r2SCAN predicts that Sr9Tl4H [I4/m] has an average QTAIM charge of Sr of 1.19 e, an average QTAIM charge of Tl of -2.47 e and an average QTAIM charge of H of -0.86 e.
r2SCAN gives Ru$_3$FeV$_4$ [Pmmm, No. 47] an average QTAIM charge of V of 1.02 e, an average QTAIM charge of Fe of -0.48 e and an average QTAIM charge of Ru of -1.21 e.
r2SCAN+rVV10 gives La$_4$Sb$_2$N [I4/mmm, No. 139] an average QTAIM charge of La of 1.38 e, an average QTAIM charge of Sb of -1.86 e and an average QTAIM charge of N of -1.81 e.
r2SCAN+rVV10 gives UTe₂Br₆ [P1̄] an average QTAIM charge of U of 2.26 e, an average QTAIM charge of Te of 0.34 e and an average QTAIM charge of Br of -0.49 e.
r2SCAN+U gives CsTi$_3$Si$_2$O$_{25}$P$_6$ [C2/c, No. 15] an average QTAIM charge of Cs of 0.93 e, an average QTAIM charge of Ti of 2.42 e, an average QTAIM charge of Si of 3.37 e, an average QTAIM charge of P of 3.91 e and an average QTAIM charge of O of -1.54 e.
r2SCAN+U+rVV10 predicts that rubidium tetrachlorochromate(II) (Rb$_2$CrCl$_4$) [I4/mmm, No. 139] has an average QTAIM charge of Rb of 0.87 e, an average QTAIM charge of Cr of 1.38 e and an average QTAIM charge of Cl of -0.78 e.
r2SCAN predicts that InNaCl$_2$F$_2$ [P2/c, No. 13] has an average QTAIM charge of Na of 0.91 e, an average QTAIM charge of In of 1.94 e, an average QTAIM charge of Cl of -0.63 e and an average QTAIM charge of F of -0.80 e.
r2SCAN+U predicts that CuZn2WO6 [P21/c] has an average QTAIM charge of Cu of 1.27 e, an average QTAIM charge of Zn of 1.39 e, an average QTAIM charge of W of 3.22 e and an average QTAIM charge of O of -1.21 e.
r2SCAN+U gives Co$_4$MgO$_8$ [R3m, No. 160] an average QTAIM charge of Mg of 1.75 e, an average QTAIM charge of Co of 1.60 e and an average QTAIM charge of O of -1.02 e.
r2SCAN+rVV10 gives AlAuSe$_2$ [P2$_1$/m, No. 11] an average QTAIM charge of Au of -0.01 e, an average QTAIM charge of Al of 2.21 e and an average QTAIM charge of Se of -1.10 e.
r2SCAN gives SnScCuS$_3$ [Pnma, No. 62] an average QTAIM charge of Cu of 0.52 e, an average QTAIM charge of Sc of 1.83 e, an average QTAIM charge of Sn of 1.09 e and an average QTAIM charge of S of -1.15 e.
r2SCAN+rVV10 gives Bi$_{12}$Pt$_4$La [Im-3, No. 204] an average QTAIM charge of La of 1.45 e, an average QTAIM charge of Pt of -0.89 e and an average QTAIM charge of Bi of 0.18 e.